Simulation summary

crystal	symmetry	system	theory	remark	result
Si dangling bond back-bonded to three O atoms near the Si(001)/SiO2 interface, model 2	-	2.6 Å into the amorphous SiO2 from interface 1, total charge 0, reaction: Si• + H2O → Si-OH + H	HSE06	one path at one site in one model; not checked against measurements	energy of the initial state relative to the neutral dangling bond alone and H2O in the gas -0.08 eV; energy of the transition state relative to the neutral dangling bond alone and H2O in the gas 0.94 eV; energy of the final state relative to the neutral dangling bond alone and H2O in the gas -0.43 eV
the aqueous cleavage of the Si-N bond of Si(NH2)3-NH2 (a cluster model of silicon nitride) by water (helped by NH3)	-	3 further explicit waters, etchant at 1 mol/L, associative path	LC-ωPBE-D3(BJ)/SMD//B3LYP-D4	this method missed its lab check	Gibbs energy of the reactant complex relative to the separated reactants (25 °C) 15.1 kJ/mol; Gibbs energy of the first intermediate relative to the separated reactants (adduct, 25 °C) 66.9 kJ/mol; Gibbs energy of the second intermediate relative to the separated reactants (adduct, 25 °C) -1.3 kJ/mol; Gibbs energy of the third intermediate relative to the separated reactants (adduct, 25 °C) -0.2 kJ/mol; Gibbs energy of the third transition state relative to the separated reactants (Si-N breaks, 25 °C) 2.6 kJ/mol; Gibbs energy of the product complex relative to the separated reactants (25 °C) -48.1 kJ/mol
GaAs	F-43m	constant hydrostatic P = 8 GPa, tension ∥ [100], other σij relaxed, σ and ε referenced to the state under P alone	r²SCAN	-	transverse strain (perpendicular to the load and to [010], at 15% tensile strain) -4.2 %; transverse strain (perpendicular to the load and to [010], at 17.5% tensile strain) -4.7 %; transverse strain (perpendicular to the load and to [010], at 20% tensile strain) -5.2 %; transverse strain (perpendicular to the load and to [010], at 22.5% tensile strain) -5.6 %; transverse strain (perpendicular to the load and to [010], at 25% tensile strain) -6.2 %
T-phase (P42/nmc) Hf0.5Zr0.5O2 (001) film with 7 layers of metal ions and vacuum on both sides	-	indices in the a, b, c = 3.6, 3.6, 5.2 Å setting, Hf/Zr alternating plane by plane, adsorbate-free	PBEsol on r²SCAN+rVV10 geometries	not checked against measurements	surface energy (mean of both faces) 1.39 J/m2; energy relative to the bulk monoclinic (P21/c) phase 425.0 meV per cation; energy of the crystal that it was cut from relative to the bulk monoclinic (P21/c) phase 106.7 meV per cation; magnitude of the difference between its faces' vacuum levels 0.01 eV
gaseous Rh(iPr-amd)3	-	iPr-amd: N,N'-diisopropylacetamidinato	PBE0-D3(BJ)	-	dipole moment 0.06 D; HOMO energy -4.90 eV; computed HOMO-LUMO gap 4.68 eV; zero-point energy 1933.4 kJ/mol; standard entropy at 298 K 945 J/(mol K); harmonic wavenumber of the strongest infrared band 1604 cm-1
CaAl4	I4/mmm	jump of one host Al atom into a neighboring Al vacancy, Al(4e) → equivalent Al(4e), d = 2.55 Å, jump vector (0, 0, 0.23) in units of a, b, c	LAK + a wind-force scattering model	the same calculation in r2SCAN missed its lab check; the scattering model may not suit this case	electron-wind coefficient K, the wind's effective charge times the resistivity (negative if pushed along the electron flow) (current along the jump) -251 μΩ cm
the gas-phase ion-pair formation e⁻ + Mo(cod) → Mo⁻ + cod⁺ + e⁻	-	cod: 1,5-cyclooctadiene	r²SCAN-D4//ωB97X-D3(BJ)	not checked against measurements	thermochemical threshold energy at 0 K 9.71 eV
In3Rh2Ti3	P-62m	structure optimized with r2SCAN	r²SCAN + Boltzmann transport with a constant mean free path	not checked against measurements	transverse orbital magnetoresistance Δρ/ρ (averaged over three axes, with field times mean free path at 100 T nm) 2.1 %; transverse orbital magnetoresistance Δρ/ρ (averaged over three axes, with field times mean free path at 1000 T nm) 69 %; longitudinal orbital magnetoresistance Δρ/ρ (averaged over three axes, with field times mean free path at 100 T nm) 0.65 %; longitudinal orbital magnetoresistance Δρ/ρ (averaged over three axes, with field times mean free path at 1000 T nm) 10 %
Rh(CH2CHCH2)3(g) + 15/2 HCHO(g) = Rh(s) + 9/2 C2H4(g) + 15/2 CO(g) + 6 H2(g)	-	-	optB88-vdW//rev-vdW-DF2	this method missed its lab check, putting depositions too far uphill	electronic reaction energy 2.82 eV; reaction free energy with each gas at 1 bar (200 °C) -4.67 eV; reaction free energy with each gas at 1 bar (300 °C) -5.97 eV; reaction free energy with each gas at 1 bar (400 °C) -7.28 eV
molybdenite (MoS2)	P63/mmc	substitutional Na impurity at the Mo site, at the chemical-potential limit giving the lowest formation energy, Δμ(Na) = -1.89 eV, Δμ(Mo) = -2.72 eV (elemental references)	r²SCAN+rVV10 with HSE06 band edges	a lower state may be missing; not checked against measurements	formation energy with Fermi level at valence band top (charge -2) 5.91 eV
the reaction Ru(EtCp)2* → Ru(cyclo[C(CH2CH2)CHCHCHCH])(EtCp)* + H* on Ru(10-11)	-	-	harmonic transition-state theory on r²SCAN+rVV10//rev-vdW-DF2	the same calculation in rev-vdW-DF2 missed its lab check on barriers	log10 of the forward rate constant in s⁻¹ (200 °C) 5.5; log10 of the forward rate constant in s⁻¹ (300 °C) 6.7; log10 of the forward rate constant in s⁻¹ (400 °C) 7.5; log10 of the backward rate constant in s⁻¹ (300 °C, per site at unit coverages) -17.9; log10 of the reaction probability per collision from the gas (300 °C) 0.0
polar Pca2₁ ZrO2 containing Ba on 3.12% of cation sites together with compensating O-site vacancies on 1.56% of O sites	-	(001)-oriented film at +2% biaxial strain, single Zr31BaO63 special quasirandom structure, lowest unconstrained polarization-switching path found for 32 formula units	r²SCAN	not checked against measurements; the path passes a structure below both polar states; its saddle is one of uniform reversal	switching barrier 17.1 meV per formula unit